- P4Th3 (I-43d), electrons in the conduction band: HSE06 + spin-orbit coupling maximum power factor divided by relaxation time at 900 K with a Seebeck coefficient magnitude of at least 100 μV/K 20 ×10¹⁰ W/(m K² s)
- Ag3P11 (Cm), electrons: HSE06 + spin-orbit coupling maximum PF/τ at 300 K 15 ×10¹⁰ W/(m K² s), maximum PF/τ at 600 K 31 ×10¹⁰ W/(m K² s), maximum PF/τ at 900 K 43 ×10¹⁰ W/(m K² s)